Simulation summary

| compound | space group | theory | result |
|---|---|---|---|
| Al₂EuO₈Si₂ | P3̄, no. 147 | r²SCAN shifted to the HSE06 gap | long-wavelength limit of the optical refractive index n∞ 1.56; high-frequency dielectric constant ε∞ 2.44; optical constant n at 589 nm 1.58; long-wavelength refractive-index anisotropy 0.005; birefringence at 589 nm 0.005; Abbe number 56 |
| In₂Li₂SeTe₃ | C2, no. 5 | r²SCAN+rVV10 shifted to the HSE06 gap | long-wavelength limit of the optical refractive index n∞ 2.53; high-frequency dielectric constant ε∞ 6.38; optical constant n at 589 nm 2.83; long-wavelength refractive-index anisotropy 0.021; birefringence at 589 nm 0.075; E_onset (direct absorption, α = 1/μm) 2.36 eV |
| Ga2GeSe4 | Cccm | r²SCAN shifted to the HSE06 gap | long-wavelength limit of the optical refractive index n∞ 3.19; high-frequency dielectric constant ε∞ 10.2; optical constant n at 589 nm 3.86; long-wavelength refractive-index anisotropy 0.080; birefringence at 589 nm 0.450; E_onset (direct absorption, α = 1/μm) 2.27 eV |
| Al₆MoO₁₆Sr₄ | I4̄m2, no. 119 | r²SCAN shifted to the HSE06 gap | long-wavelength limit of the optical refractive index n∞ 1.64; high-frequency dielectric constant ε∞ 2.69; optical constant n at 589 nm 1.66; long-wavelength refractive-index anisotropy 0.005; birefringence at 589 nm 0.005; Abbe number 47 |
| Ca₂IO₆Os | C2/m, no. 12 | r²SCAN shifted to the HSE06 gap | long-wavelength limit of the optical refractive index n∞ 2.73; high-frequency dielectric constant ε∞ 7.45; optical constant n at 589 nm 2.24; long-wavelength refractive-index anisotropy 0.842; birefringence at 589 nm 1.026; E_onset (direct absorption, α = 1/μm) 1.30 eV |
| FSe | P1, no. 1 | r²SCAN+rVV10 shifted to the HSE06 gap | long-wavelength limit of the optical refractive index n∞ 2.40; high-frequency dielectric constant ε∞ 5.74; optical constant n at 589 nm 2.75; long-wavelength refractive-index anisotropy 0.689; birefringence at 589 nm 1.206; E_onset (direct absorption, α = 1/μm) 2.34 eV |
| CaAlCmO₄ | I4mm, no. 107 | r²SCAN shifted to the HSE06 gap | long-wavelength limit of the optical refractive index n∞ 1.97; high-frequency dielectric constant ε∞ 3.90; optical constant n at 589 nm 2.01; long-wavelength refractive-index anisotropy 0.019; birefringence at 589 nm 0.018; Abbe number 45 |
| Ba₃Bi₂O₉W | P3̄c1, no. 165 | r²SCAN shifted to the HSE06 gap+SOC | long-wavelength limit of the optical refractive index n∞ 2.38; high-frequency dielectric constant ε∞ 5.64; optical constant n at 589 nm 2.67; long-wavelength refractive-index anisotropy 0.048; birefringence at 589 nm 0.088; E_onset (direct absorption, α = 1/μm) 2.07 eV |
| C₂₈H₂₄CoN₄O₁₀ | P1̄, no. 2 | r²SCAN+rVV10 shifted to the HSE06 gap | long-wavelength limit of the optical refractive index n∞ 1.88; high-frequency dielectric constant ε∞ 3.53; optical constant n at 589 nm 1.97; long-wavelength refractive-index anisotropy 0.665; birefringence at 589 nm 0.825; E_onset (direct absorption, α = 1/μm) 2.86 eV |
| HgMgP₄Si₂ | I4̄, no. 82 | r²SCAN shifted to the HSE06 gap | long-wavelength limit of the optical refractive index n∞ 3.06; high-frequency dielectric constant ε∞ 9.39; optical constant n at 589 nm 3.48; long-wavelength refractive-index anisotropy 0.061; birefringence at 589 nm 0.065; E_onset (direct absorption, α = 1/μm) 2.41 eV |
| C₉H₁₂O₄ | P1, no. 1 | r²SCAN+rVV10 shifted to the HSE06 gap | long-wavelength limit of the optical refractive index n∞ 1.63; high-frequency dielectric constant ε∞ 2.65; optical constant n at 589 nm 1.65; long-wavelength refractive-index anisotropy 0.207; birefringence at 589 nm 0.235; Abbe number 39 |
| CO₃Ra | Pnma, no. 62 | r²SCAN shifted to the HSE06 gap | long-wavelength limit of the optical refractive index n∞ 1.65; high-frequency dielectric constant ε∞ 2.72; optical constant n at 589 nm 1.66; long-wavelength refractive-index anisotropy 0.133; birefringence at 589 nm 0.140; Abbe number 66 |